## methylated amorphous SiO2 with 2.8 × 10¹⁴ Si-CH3/cm² and 1.4 × 10¹⁴ OH/cm² (SiOCH model), reaction Ru(tmm)(CO)3 → Ru(tmm)(CO)2* + CO (Ru(tmm)(CO)3 = tricarbonyl(trimethylenemethane)ruthenium) at a full inhibitor layer of bis(dimethylamino)dimethylsilane (bound by SiMe2(NMe2)2 + H* → SiC4H12N* + C2H7N; 0.7 per nm²), surface cell area 1.45 nm², p = 10 Pa
transition-state theory on optB88-vdW//r2SCAN+rVV10 results
remark: not checked against measurements; a spectator ligand has slipped on or left its metal; from a constrained structure, not a true saddle; one patch of a glass that a learned potential made; the constraint may raise the top; the slab may have a lower form; the true top may be higher; with estimated vibrations
log10(net TOF / s⁻¹) at 150 °C, without competing reactions: -19.8
log10(net TOF / s⁻¹) at 250 °C, without competing reactions: -16.1
log10(net TOF / s⁻¹) at 350 °C, without competing reactions: -13.6

## aminated m-HfO2(001) (3.8 μ-NH2 and 3.8 μ-OH per nm²), reaction [C4H9S]* + HfCl4 → Cl* + [C4H9S]HfCl3 at a full inhibitor layer of butanethiol (bound by BuSH + NH2* → C4H9S* + NH3; 3.8 per nm²), less one molecule per cell,, surface cell area 1.06 nm²
rev-vdW-DF2//r2SCAN+rVV10 results
remark: not checked against measurements; in the adsorbed product the ligand only bridges to the surface; the slab has a lower form
energy of the adsorbed products relative to the separated reactants: -0.94 eV

## clean TiN(100), reaction RuO4 → RuO3* + O* at a full inhibitor layer of (dimethylamino)dimethyl(octyl)silane (bound by SiMe2(nOct)(NMe2) → SiC12H28N* + ½ H2; 1.1 per nm²), less one molecule per cell,, surface cell area 1.78 nm², p = 10 Pa
transition-state theory on r2SCAN+rVV10 results
remark: not checked against measurements; from a constrained structure, not a true saddle; its electronic state is in doubt; no saddle was found; other bonds change too; with estimated vibrations
log10(net TOF / s⁻¹) at 150 °C, without competing reactions: 4.3
log10(net TOF / s⁻¹) at 250 °C, without competing reactions: 4.3
log10(net TOF / s⁻¹) at 350 °C, without competing reactions: 4.2

## clean (111) facet of Cu, reaction [C6H5N]H* + Cu(hfac)2 → [C6H5N]Cu(hfac)* + Hhfac (Cu(hfac)2 = bis(hexafluoroacetylacetonato)copper) at a full inhibitor layer of aniline (bound by aniline → C6H6N* + ½ H2; 5.4 per nm²), surface cell area 1.48 nm²
rev-vdW-DF2//r2SCAN+rVV10 results
remark: not checked against measurements; a lower path may exist; from a constrained structure, not a true saddle
transition-state energy referenced to the reactants at infinite separation: 5.21 eV